{"compound": "reaction HfCp2(NH)* → HfCp2N* + H* on Hf/N-terminated HfN(100)", "method": "optB88-vdW//rev-vdW-DF2", "remark": "this method puts whole depositions too far uphill; an adsorbate's ring lies on the surface, and has nearly left its metal", "ΔE_rxn (species adsorbed separately) [eV]": 0.11}
{"compound": "amorphous SiC:H with a hydrogen content of 42 at.% (simulation cell Si40C44H60)", "system": "reaction Si-H + CH3OH → Si-OCH3 + H2 of one molecule with one Si-H bond, for one typical Si–H bond of length 1.49 Å, with Si bound to 1 H and 3 C and the departing H bound to 1 Si", "method": "rev-vdW-DF2 on r²SCAN+rVV10 geometries", "remark": "the same calculation in r2SCAN+rVV10 missed its lab check on reaction energies; the glass is a bond-switching model", "reaction energy (relative to the gas-phase molecule and pristine glass, by-product in the gas phase, negative if exothermic) [eV]": -0.29}
{"compound": "Si0.5Ge0.5(100)(2×1) with one Cl per dimer atom", "system": "etch step (*GeCl)(*Si)2SiCl + H(g) → Si-H-Si, with the radical bridging the two atoms whose bond has parted (H• breaking the Si-Si back bond), one Si whose initial neighbour distances are Cl 2.05, Si 2.35, Si 2.36, Ge 2.47 Å, in a 1.22 nm² cell", "method": "r²SCAN+rVV10", "remark": "not checked against measurements; one random arrangement of the alloy; the product isn't quite the equation's", "best-site reaction energy, ΔE_r, with the separated reactants as the zero of energy [eV]": -0.97}
{"compound": "decomposition of chemisorbed OH into hydrogen and oxygen adatoms on Ir(211) pre-covered with 9.1 oxygen atoms per nm²", "system": "simulation cell of 1.09 nm² in the surface plane", "method": "rev-vdW-DF2", "remark": "not checked against measurements; the layer rearranges into a higher form than its reference, and a lower one may exist; the layer rearranges into a lower form than its reference; the layer has a lower arrangement that the search missed; the search may have missed a lower arrangement of the layer", "ΔE_rxn (species adsorbed separately) [eV]": 0.68}
{"compound": "Al2SiO5 in the amorphous state", "system": "reaction Al-O + HBr → Al-Br + H-O of one molecule with one Al-O bond, attack at the Al of one AlO6 unit, 1.91 Å bond taken as typical, leaving O shared by 3 Al at 95° and 164° to this bond", "method": "r²SCAN on r²SCAN+rVV10 geometries", "remark": "the same calculation in r2SCAN+rVV10 missed its lab check on reaction energies; a learned potential made the glass; other bonds change too; the search is unsure in glasses with a metal; the molecule falls apart with no barrier", "Δ_rE relative to the infinitely separated molecule and glass, negative if exoergic [eV]": 2.03}
{"compound": "amorphous TiSi2O6", "system": "reaction Si-O + H2O → Si-OH + H-O of one molecule with one Si-O bond, at one 1.64 Å bond picked for a low product, with the attacked Si bonded to 4 O, and the leaving O to 1 Si and 1 Ti at an angle of 140° to the bond", "method": "rev-vdW-DF2 on r²SCAN+rVV10 geometries", "remark": "the same calculation in r2SCAN+rVV10 missed its lab check on reaction energies; a learned potential made the glass; the search is unsure in glasses with a metal", "Δ_rE relative to the infinitely separated molecule and glass, negative if exoergic [eV]": -0.91}
{"compound": "dissociation of adsorbed N2H4 to adsorbed NH2NH and H on Mo(110) with 2.3 preadsorbed acetylacetonate ligands per nm²", "system": "1.75 nm² cell, acac: acetylacetonate", "method": "optB88-vdW//rev-vdW-DF2", "remark": "not checked against measurements; the layer has a lower arrangement that the search missed", "ΔE_rxn (species adsorbed separately) [eV]": -0.49}
{"compound": "AlN in the amorphous state", "system": "reaction Al-N + H2S → Al-SH + H-N of one molecule with one Al-N bond, for one 1.84 Å bond chosen for a low-energy transition state, attacked Al bonded to 4 N, leaving N bonded to 4 Al at 87°, 119° and 125° to that bond", "method": "PBE0-D3(BJ) on r²SCAN+rVV10 geometries", "remark": "the same calculation in r2SCAN+rVV10 missed its lab check on reaction energies; a learned potential made the glass; other bonds change too; the search is unsure in glasses with a metal; the attacked bond doesn't fully break", "Δ_rE relative to the infinitely separated molecule and glass, negative if exoergic [eV]": 0.01}
{"compound": "the reaction Si2H6* → SiH3SiH2* + H* on Ru(0001) precovered with 11.8 F per nm²", "system": "1.02 nm² cell", "method": "optB88-vdW//rev-vdW-DF2", "remark": "not checked against measurements; it may split as it lands; an adsorbed state may be short-lived", "ΔE_rxn (species adsorbed separately) [eV]": -0.03}
{"compound": "Langmuir-Hinshelwood step O* + C5H5* → OH* + cyclo[CCHCHCHCH]* on the (100) facet of Rh", "method": "RPBE//rev-vdW-DF2", "remark": "not checked against measurements", "ΔE_rxn (species adsorbed separately) [eV]": 0.70}
{"compound": "the reaction CoF2* → CoF* + F* on Co/Si-terminated CoSi2(110)", "method": "optB88-vdW//rev-vdW-DF2", "remark": "this method puts whole depositions too far uphill", "ΔE_rxn (species adsorbed separately) [eV]": -0.89}
{"compound": "surface reaction CH3CHCH* → CH3CCH* + H* on aluminum-terminated D023-ZrAl3(110)", "method": "rev-vdW-DF2", "remark": "not checked against measurements", "ΔE_rxn (species adsorbed separately) [eV]": -0.08}
{"compound": "the reaction cyclo[CH(CH3)CH2CH2CH2CH2]* → cyclo[C(CH3)CH2CH2CH2CH2]* + H* on Sc/Si-terminated ScSi(010) (axes c < a < b)", "method": "rev-vdW-DF2", "remark": "not checked against measurements", "ΔE_rxn (species adsorbed separately) [eV]": 0.05}
{"compound": "otherwise clean Ge(001) surface in its 2×1 reconstruction under −1.5% in-plane strain", "system": "reaction SiH2Cl* → SiHCl* + H* (decomposition of an adsorbed fragment; the group's H moves to a surface Ge atom that is three or more bonds from its site, and its Si atom bonds to a surface Ge atom that is two bonds from its site) at the two atoms of one dimer (Ge-SiH2Cl and Ge-Cl), 2.48 nm² slab cell", "method": "rev-vdW-DF2//r²SCAN+rVV10", "remark": "not checked against measurements; the reference surface relaxed to a lower form; the surface rearranged as it relaxed", "reaction energy to the product at the most stable site found [eV]": -0.06}
{"compound": "reaction Ti(CH3CH(CH3)O)4* + H* → Ti(CH3CH(CH3)O)3* + CH3CH(CH3)OH* on Si-terminated C54-TiSi2(111)", "method": "optB88-vdW//rev-vdW-DF2", "remark": "this method puts whole depositions too far uphill", "ΔE_rxn (species adsorbed separately) [eV]": 0.92}
{"compound": "MgF2(110) slab", "system": "ligand transfer F* + SiCl3(CH3) → Cl* + SiFCl2(CH3), which hands Cl to a top Mg atom (originally bonded to 5 F), lateral cell area of 1.58 nm²", "method": "RPBE//r²SCAN+rVV10", "remark": "not checked against measurements; the ligand ends on another atom", "ΔE_r from the lowest-energy bound state found to the separated products [eV]": 0.15}